{"compound": "bare TiN(100) versus amorphous SiO2 with 4.1 OH per nm²", "system": "initial uptake of MoCl5 after the inhibitor (dimethylamino)trimethylsilane (100 Pa; a full layer wherever it stays), precursor at 10 Pa", "method": "transition-state theory on rev-vdW-DF2//r2SCAN+rVV10 (no better than guessing on published processes)", "remark": "this method missed its lab check on sticking probabilities; first steps on ideal surfaces, not a film's selectivity; one patch of a glass that a learned potential made; the slab has a lower form; this approach missed its lab check on selectivity", "base-10 logarithm of the TiN(100)-to-SiO2 uptake rate ratio at 250 °C": 17.3}